First-principles data

We ran B3LYP-D4/C-PCM with no outer waters on [AsO$_2$(C$_6$H$_4$O$_2$)]3- in aqueous media (trigonal pyramidal, singlet, ligand bound by 1 phenolic O; ligand, in any protonation state: catecholate) and found that its zero-point vibrational energy (ZPVE) is 235.5 kJ/mol and its coordination number of As is 3.